DFT results

Pd<sub>4</sub>SSr<sub>5</sub> [Immm, orthorhombic] | r2SCAN meta-GGA | volume: 28 Å³/atom